## monoclinic hafnium oxide [P2$_1$/c, #14], Sr$_{Hf}$-W$_{Hf}$ associate, charge -2, spin 1, about C1 symmetry, nucleus: O with 2 Hf at 2.04 to 2.09 Å and 1 W at 2.08 Å, 2.08 Å from the atom with the most spin
HSE results
smallest-magnitude principal value of the ¹⁷O hyperfine tensor: -2.27 MHz
intermediate-magnitude principal value of the ¹⁷O hyperfine tensor: 2.84 MHz
oxygen-17 hyperfine interaction tensor eigenvalue farthest from zero: 7.45 MHz
core-polarisation term of the isotropic ¹⁷O HFCC: 1.90 MHz